DFT results

indium zinc oxide (amorphous, 5 In per 1 Zn), O atom (bonded to 3 In; 2.95 Å from the defect) at interstitial H (charge -1; as H on metal; nearest metals In at 1.9 Å, In at 2.0 Å, In at 2.9 Å, In at 3.1 Å and In at 3.3 Å) by DFT (r2SCAN) (remark: such values missed their lab check; a learned potential made the glass; usually not the lowest form at this charge; includes a lasting rearrangement of the glass) => ¹⁷O QCC (C_Q) 3.23 MHz, quadrupolar asymmetry parameter η_Q 0.23
amorphous In-Ga-Zn oxide (In:Ga:Zn = 1:3:6), O atom (bonded to 1 In, 1 Ga and 2 Zn; 3.53 Å from the defect) at an O vacancy (charge 0; the missing O was bonded to 1 Ga and 3 Zn; nearest metals Zn at 1.7 Å, Zn at 1.7 Å, Zn at 1.9 Å, Ga at 2.1 Å and Ga at 3.3 Å) by LAK on r2SCAN geometries (remark: such values missed their lab check; a learned potential made the glass) => ¹⁷O QCC (C_Q) 3.17 MHz
indium zinc oxide (amorphous, 1 In per 5 Zn), O atom (bonded to 1 In and 3 Zn; 2.99 Å from the defect) at an O vacancy holding one H (charge +1; as H on metal; the missing O was bonded to 4 Zn; nearest metals Zn at 1.9 Å, Zn at 2.0 Å, Zn at 2.1 Å, Zn at 3.1 Å and Zn at 3.1 Å) by HSE06 on r2SCAN geometries (remark: such values missed their lab check; a learned potential made the glass) => ¹⁷O QCC (C_Q) 2.79 MHz
indium zinc oxide (amorphous, 2 In per 1 Zn), O atom (bonded to 2 In and 1 Zn at 1.89 to 2.16 Å), defect-free, quenched sample 4 by r2SCAN with semicore states (remark: such values missed their lab check; a learned potential made the glass) => ¹⁷O QCC (C_Q) 3.42 MHz
amorphous In-Ga-Zn oxide (In:Ga:Zn = 3:2:1), O atom (bonded to 2 In, 1 Ga and 1 Zn; 3.66 Å from the defect) at interstitial H (charge +1; as a hydroxyl; nearest metals Zn at 2.3 Å, Ga at 2.4 Å, In at 2.6 Å, Ga at 3.0 Å and In at 3.0 Å) by LAK on r2SCAN geometries (remark: such values missed their lab check; a learned potential made the glass) => ¹⁷O QCC (C_Q) -2.44 MHz
amorphous In-Ga-Zn-O (In:Ga:Zn = 1:2:1), O atom (bonded to 2 In, 1 Ga and 1 Zn; 2.87 Å from the defect) at interstitial H (charge -1; as H on metal; nearest metals Ga at 1.6 Å, Zn at 2.1 Å, In at 2.8 Å, Zn at 3.0 Å and Zn at 3.2 Å) by LAK on r2SCAN geometries (remark: such values missed their lab check; a learned potential made the glass; usually not the lowest form at this charge) => ¹⁷O QCC (C_Q) 2.78 MHz
gallium zinc oxide (amorphous, 1 Ga per 5 Zn), O atom (neighbours Ga at 1.83 Å (which has 4 O), Zn at 1.92 Å (4 O), Zn at 2.03 Å (4 O), Zn at 2.14 Å (3 O); 2.46 Å from the defect) at an O vacancy (charge 0; the missing O was bonded to 1 Ga and 2 Zn; nearest metals Zn at 1.6 Å, Zn at 1.6 Å, Ga at 2.4 Å, Zn at 2.7 Å and Zn at 2.8 Å) by LAK on r2SCAN geometries (remark: such values missed their lab check; a learned potential made the glass) => ¹⁷O QCC (C_Q) -2.88 MHz, quadrupolar asymmetry parameter η_Q 0.15
amorphous In-Ga-Zn-O (In:Ga:Zn = 1:1:2), O atom (bonded to 2 Ga and 1 Zn; 3.52 Å from the defect) at an O vacancy (charge +2; the missing O was bonded to 2 Ga and 1 Zn; nearest metals Zn at 2.6 Å, Ga at 2.9 Å, Ga at 3.0 Å, Zn at 3.1 Å and Zn at 3.2 Å) by LAK on r2SCAN geometries (remark: such values missed their lab check; a learned potential made the glass; includes a lasting rearrangement of the glass) => ¹⁷O QCC (C_Q) 4.36 MHz
gallium zinc oxide (amorphous, 1 Ga per 1 Zn), O atom (bonded to 2 Ga and 1 Zn; to 2 Ga and 2 Zn without the defect; 3.32 Å from the defect) at interstitial H (charge -1; as H on metal; nearest metals Zn at 1.7 Å, Zn at 1.7 Å, Ga at 3.1 Å, Ga at 3.2 Å and Ga at 3.4 Å) by LAK on r2SCAN geometries (remark: such values missed their lab check; a learned potential made the glass; usually not the lowest form at this charge) => ¹⁷O QCC (C_Q) 3.35 MHz
amorphous In-Ga-Zn-O (In:Ga:Zn = 1:4:1), O atom (bonded to 1 In and 2 Ga; 2.83 Å from the defect) at an O vacancy holding one H (charge +1; as H on metal; the missing O was bonded to 1 In and 3 Ga; nearest metals Ga at 1.9 Å, Ga at 2.1 Å, Ga at 2.5 Å, In at 2.5 Å and Ga at 3.2 Å) by HSE06 on r2SCAN geometries (remark: such values missed their lab check; a learned potential made the glass) => ¹⁷O QCC (C_Q) 5.79 MHz
indium gallium oxide (amorphous, 1 In per 2 Ga), O atom (bonded to 2 In and 1 Ga; 2.94 Å from the defect) at interstitial H (charge -1; as H on metal; nearest metals Ga at 1.7 Å, In at 2.1 Å, Ga at 2.5 Å, Ga at 3.1 Å and Ga at 3.4 Å) by DFT (r2SCAN) (remark: such values missed their lab check; a learned potential made the glass; usually not the lowest form at this charge) => ¹⁷O QCC (C_Q) 3.99 MHz, quadrupolar asymmetry parameter η_Q 0.29
indium gallium oxide (amorphous, 2 In per 1 Ga), O atom (bonded to 3 In; 3.03 Å from the defect) at an O vacancy holding one H (charge +1; as H on metal; the missing O was bonded to 4 In; nearest metals In at 2.0 Å, In at 2.2 Å, In at 2.3 Å, In at 2.6 Å and In at 3.6 Å) by DFT (r2SCAN) (remark: such values missed their lab check; a learned potential made the glass) => ¹⁷O QCC (C_Q) 5.43 MHz, quadrupolar asymmetry parameter η_Q 0.53
amorphous In-Ga-Zn-O (In:Ga:Zn = 2:3:1), O atom (bonded to 1 In, 1 Ga and 1 Zn; 3.84 Å from the defect) at interstitial H (charge -1; as H on metal; nearest metals Ga at 1.7 Å, In at 2.2 Å, Ga at 2.8 Å, Zn at 2.9 Å and In at 3.0 Å) by HSE06 on r2SCAN geometries (remark: such values missed their lab check; a learned potential made the glass; usually not the lowest form at this charge; includes a lasting rearrangement of the glass) => ¹⁷O QCC (C_Q) 4.71 MHz
amorphous In-Ga-Zn-O (In:Ga:Zn = 4:1:1), O atom (bonded to 2 In and 1 Zn; 2.66 Å from the defect) at an O vacancy (charge 0; the missing O was bonded to 4 In; nearest metals In at 1.8 Å, In at 2.1 Å, In at 2.2 Å, In at 2.8 Å and In at 3.5 Å) by LAK on r2SCAN geometries (remark: such values missed their lab check; a learned potential made the glass; includes a lasting rearrangement of the glass) => ¹⁷O QCC (C_Q) -2.55 MHz
indium gallium oxide (amorphous, 3 In per 1 Ga), O atom (bonded to 4 In; 2.83 Å from the defect) at interstitial H (charge -1; as a hydroxyl; nearest metals Ga at 2.3 Å, In at 2.7 Å, In at 2.8 Å, In at 2.9 Å and In at 3.1 Å) by LAK on r2SCAN geometries (remark: such values missed their lab check; a learned potential made the glass; metals trap two of the electrons, and in HSE06 such forms are almost never as stable as charge +1; includes a lasting rearrangement of the glass) => ¹⁷O QCC (C_Q) 2.40 MHz
amorphous Ga-Zn oxide (Ga:Zn = 1:2), O atom (bonded to 4 Zn; 3.15 Å from the defect) at interstitial H (charge -1; as a hydroxyl; nearest metals Zn at 2.4 Å, Zn at 2.4 Å, Zn at 2.4 Å, Zn at 2.7 Å and Ga at 2.9 Å) by DFT (r2SCAN) (remark: such values missed their lab check; a learned potential made the glass; it may ionize in a larger cell; metals trap two of the electrons, and in HSE06 such forms are almost never as stable as charge +1; includes a lasting rearrangement of the glass) => ¹⁷O QCC (C_Q) -2.98 MHz, quadrupolar asymmetry parameter η_Q 0.59
amorphous In-Ga-Zn-O (In:Ga:Zn = 2:1:3), O atom (bonded to 3 In and 1 Zn; 3.24 Å from the defect) at interstitial H (charge -1; as H on metal; nearest metals Zn at 1.9 Å, In at 1.9 Å, Zn at 2.1 Å, Zn at 2.2 Å and In at 3.4 Å) by LAK on r2SCAN geometries (remark: such values missed their lab check; a learned potential made the glass; usually not the lowest form at this charge; includes a lasting rearrangement of the glass) => ¹⁷O QCC (C_Q) -0.95 MHz
amorphous In-Ga-Zn oxide (In:Ga:Zn = 3:1:1), O atom (bonded to 2 In and 1 Ga at 1.83 to 2.08 Å), defect-free, quenched sample 5 by LAK on r2SCAN geometries (remark: such values missed their lab check; a learned potential made the glass) => ¹⁷O QCC (C_Q) 4.84 MHz
amorphous In-Ga-Zn-O (In:Ga:Zn = 2:1:1), O atom (bonded to 2 In, 1 Ga and 1 Zn; 3.83 Å from the defect) at an O vacancy (charge 0; the missing O was bonded to 3 In and 1 Zn; nearest metals In at 1.8 Å, Zn at 2.1 Å, In at 2.3 Å, In at 2.3 Å and Ga at 3.3 Å) by DFT (r2SCAN) (remark: such values missed their lab check; a learned potential made the glass) => ¹⁷O QCC (C_Q) -2.79 MHz, quadrupolar asymmetry parameter η_Q 0.79
indium gallium oxide (amorphous, 1 In per 1 Ga), O atom (bonded to 1 In and 2 Ga; 3.05 Å from the defect) at interstitial H (charge +1; as a hydroxyl; nearest metals Ga at 2.5 Å, In at 2.6 Å, Ga at 2.6 Å, Ga at 2.7 Å and In at 2.8 Å) by LAK on r2SCAN geometries (remark: such values missed their lab check; a learned potential made the glass; includes a lasting rearrangement of the glass) => ¹⁷O QCC (C_Q) 5.49 MHz
indium zinc oxide (amorphous, 1 In per 3 Zn), O atom (bonded to 3 In; 3.46 Å from the defect) at an O vacancy (charge 0; the missing O was bonded to 3 In and 1 Zn; nearest metals In at 1.8 Å, In at 2.0 Å, Zn at 2.5 Å, In at 2.7 Å and In at 3.5 Å) by HSE06 on r2SCAN geometries (remark: such values missed their lab check; a learned potential made the glass; it may ionize in a larger cell) => ¹⁷O QCC (C_Q) 4.94 MHz
gallium zinc oxide (amorphous, 5 Ga per 1 Zn), O atom (bonded to 2 Ga and 1 Zn at 1.82 to 2.00 Å) (the lower in coupling of 2 such), defect-free, quenched sample 8 by r2SCAN with semicore states (remark: such values missed their lab check; a learned potential made the glass) => ¹⁷O QCC (C_Q) 5.31 MHz
low-density amorphous InGaZnO₄ (4.75 g/cm³), O atom (bonded to 1 In, 1 Ga and 1 Zn; 3.79 Å from the defect) at an O vacancy with one H 4.1 Å away (charge +1; as H on metal; the missing O was bonded to 2 Ga and 1 Zn; the metals nearest to the vacant site are Zn at 2.0 Å, Ga at 2.5 Å, Ga at 3.3 Å, In at 3.6 Å and In at 3.7 Å) by HSE06 on r2SCAN geometries (remark: such values missed their lab check; a learned potential made the glass; includes a lasting rearrangement of the glass) => ¹⁷O QCC (C_Q) 3.79 MHz
indium gallium oxide (amorphous, 1 In per 5 Ga), O atom (bonded to 4 Ga; to 3 Ga without the defect; 3.50 Å from the defect) at an O vacancy with one H 3.2 Å away (charge -1; as H on metal; the missing O was bonded to 3 Ga; the metals nearest to the vacant site are Ga at 1.6 Å, In at 1.8 Å, Ga at 2.1 Å, Ga at 3.1 Å and Ga at 3.4 Å) by LAK on r2SCAN geometries (remark: such values missed their lab check; a learned potential made the glass; metals trap two of the electrons, and in HSE06 such forms are almost never as stable as charge +1) => ¹⁷O QCC (C_Q) 2.41 MHz